Computed values

PBEsol run on Pt2Cu5Ge [Pbam] finished: volume = 13 Å³/atom
r²SCAN run on CsZnInCl6 [P312], (11-20) slab, film 9.7 angstroms in thickness finished: ionization energy = 7.6 eV
PBEsol run on Ir2Pt [I4/mmm], (100) slab, film 5.5 angstroms in thickness finished: surface energy = 3.0 J/m2
WC run on AlB2-type BaGa2 [P6/mmm] finished: density of states within about 0.4 eV of the Fermi level = 0.626 states/eV per atom
MACE-MPA-0 (machine-learned potential) run on MgPd2Cu [Fm-3m] finished: volume = 15 Å³/atom
HSE06 run on Au3Ag3Al2 [P-62m], (10-10) slab, film 12.5 angstroms in thickness finished: computed band gap = 0.0 eV
PBEsol run on CoPtZn2 [P4/mmm] finished: density of states within about 0.4 eV of the Fermi level = 0.780 states/eV per atom, spin polarisation near the Fermi level = -59.07 %, largest spin moment on one atom = 0.960 μB
PET-OMat-S+D3(BJ) (machine-learned potential) run on ZrPtSSe3 [Pm], neutral S-on-Se antisite (site 3 of 3), 24-atom cell, from the pure elements finished: defect formation energy = -0.4 eV
LDA run on In4Al4PAs7 [R3m], neutral Al vacancy (site 3 of 4), 48-atom cell, from the pure elements (remark: doubtful: it includes the strain energy of another functional's geometry) finished: defect formation energy = 3.5 eV
HSE06 run on MgCd2Zn2O5 [Cm], Hg incorporated on the Zn sublattice (site 2 of 2), site fraction 1/6 finished: substitution energy = 2.9 eV
r2SCAN+rVV10+SOC run on delta-tungsten mononitride, La incorporated on the W sublattice, dopant: La, 25% finished: density of states within about 0.4 eV of the Fermi level = 0.310 states/eV per atom
HSE06 run on In6P5As [P-4m2], Si incorporated on the P sublattice (site 3 of 3), site fraction 1/10 finished: computed widest gap near the Fermi level = 0.889 eV, computed gap between filled and empty levels = 0.000 eV
PBEsol run on PdAuIn2 [P-3m1], (10-10) slab, film 14.5 angstroms in thickness finished: surface energy = 0.8 J/m2
PBEsol run on Ba5Sr2Au2 [P-3m1], (11-20) slab, film 4.5 angstroms in thickness finished: surface energy = 0.4 J/m2
BLYP run on Ba2LaRuO6 [P-1], P substituting for Ru, 1 in 4 (remark: not the ground state; doubtful: it includes the strain energy of another functional's geometry) finished: substitution energy = -1.4 eV
HSE06 run on Sr2MgZn, slab model of the (110) surface, ca. 14 Å thick, in the ordered crystal's own setting, outermost Zn sites occupied by Hg finished: computed band gap = 0.0 eV
LDA run on CsAgS3 [C2/c], Sb incorporated on the S sublattice (6-fold site), site fraction 1/24 finished: net spin moment of the cell = 1 μB, largest spin moment on one atom = 0.626 μB
PBEsol run on LaZnAl [Pnma], (100) surface, 11.5 Å film finished: work function = 4.1 eV
LDA run on OsOCl2 [Immm], N substituting for O, 1 in 9 (remark: doubtful: it includes the strain energy of another functional's geometry) finished: substitution energy = 1.6 eV
LDA run on Cd2Hg3S2Te3 [R3m], (11-20) slab, film 8.8 angstroms in thickness finished: computed smallest direct gap = 0.872 eV
PET-MAD-S 1.6 (machine-learned potential) run on MoSi5C6 [P3m1], neutral Si-site vacancy (site 1 of 5), 48-atom cell, μ_i = μ_i(pure element) finished: defect formation energy = 7.4 eV
r²SCAN run on Zr2MnIr2NiAl2 [P-4m2] finished: lattice constant a = 4.384 Å, lattice constant c = 6.238 Å
r²SCAN run on Pd5AuIn3 [P63/mcm], neutral Au vacancy, 36-atom cell, from the pure elements finished: defect formation energy = 0.8 eV
r²SCAN run on Ca2CdAsSb [Cmc21] finished: mean electron mass = 0.16 m_e
PBEsol run on Sc2SbBi [Pbcm] finished: density of states within about 0.4 eV of the Fermi level = 0.300 states/eV per atom
HSE06 run on TbMn2Si2 [I4/mmm] (remark: not the ground state) finished: density of states within about 0.4 eV of the Fermi level = 0.735 states/eV per atom, spin polarisation near the Fermi level = -73.22 %, largest spin moment on one atom = 5.929 μB; vs lab value: ordered moment = 9 μB (for Tb)
r2SCAN+SOC run on Sc3Pd2Cu [P-3m1], (10-10) slab, film 4.0 angstroms in thickness finished: density of states within about 0.2 eV of the Fermi level = 0.899 states/eV per atom
r²SCAN run on Ta4Al5 [I4/mmm], Zn incorporated on the Al sublattice (next to 8 Al and 4 Ta), site fraction 1/15 finished: lattice constant a = 8.840 Å, lattice constant c = 3.754 Å, mean distance from the doped site to its 12 nearest neighbours = 2.828 Å, change in volume per atom = -0.206 %
PBEsol run on SrSnS2 [P21/m] finished: bulk modulus = 46 GPa
r²SCAN run on Ru3Co [P63/mmc], (10-10) slab, film 4.6 angstroms in thickness finished: work function = 4.9 eV
HLE17 run on Hg3As2Cl2 [P-1], Se substituting for Cl, 1 in 10 finished: computed widest gap near the Fermi level = 0.854 eV, computed gap between filled and empty levels = 0.000 eV
r²SCAN run on FePtCu2 [I-4m2], (100) slab, film 5.5 angstroms in thickness finished: density of states within about 0.2 eV of the Fermi level = 0.648 states/eV per atom, spin polarisation near the Fermi level = -45.44 %, largest spin moment on one atom = 3.469 μB